Simulation summary

## monoclinic HfO2, interstitial N (N_i), total magnetization (μB): 0 for q = -1, 1 for q = -2
HISS results
remark: a lower electronic state was found; one charge is never the lowest (negative U); one vibration describes it poorly; such values missed their lab check
S (q = -1, from the q = -2 geometry): 96
effective vibrational energy ħΩ of the charge -1 state along the -1/-2 configuration coordinate: 33 meV
effective vibrational energy ħΩ of the charge -2 state along the -1/-2 configuration coordinate: 32 meV

## quartz (SiO2) [P3221], Y substitutional on Si (Y_Si), total magnetization (μB): 1 for q = 0, 0 for q = -1
DD-r2SCAN results
remark: it has rearranged away from the named sites; one vibration describes it poorly; such values missed their lab check
S (q = 0, from the q = -1 geometry): 64
effective vibrational energy ħΩ of the charge 0 state along the 0/-1 configuration coordinate: 22 meV
S (q = -1, from the q = 0 geometry): 110
effective vibrational energy ħΩ of the charge -1 state along the 0/-1 configuration coordinate: 26 meV
emission FWHM at 0 K for electron capture in charge state 0: 0.53 eV
0 K emission peak width (FWHM) for capture of a VBM hole by the -1 charge state: 0.54 eV